DFT results

| compound | space group | case | method | remark | result |
|---|---|---|---|---|---|
| RuMnDy2 | P3c1, #158 | - | PBE | - | a-axis length 7.530 angstrom; c 10.80 angstrom |
| PbNa4O3 | Cc, #9 | - | PBEsol | - | calculated minimum direct band gap 2.286 eV |
| GaN | - | sheet | PBE0@PBE | - | calculated Eg 4.17 eV |
| TaTi3Si4 | Pmmm | +1% biaxial strain in the (100) plane | PBE | - | average volume per atom 15.1 A^3/atom |
| VCoSr2O6 | P4/mmm, #123 | at 16 GPa | LDA | - | density of states within about 0.2 eV of the Fermi energy 0.420 states/eV per atom; electron spin polarization in an energy window around EF -68.75 % |
| Os2P2NI | Pc, #7 | - | PW91 | doubtful: it includes the strain energy of another functional's geometry | E_form 0.41 eV atom⁻¹ |
| ordered Sn0.5Ge0.25Si0.25 | R3m, #160 | at 1.5 GPa | GFN1-xTB (tight binding) | without LO-TO splitting | highest phonon wavenumber at q = 0 (without LO–TO splitting) 400 cm^-1 |
| In2SbBr | P-6m2, #187 | at the lattice parameters of In2AsBr | rev-vdW-DF2 | - | average nearest-neighbor distance 2.907 angstrom; avg. NN distance at the Sb site (3 neighbors) 2.833 angstrom |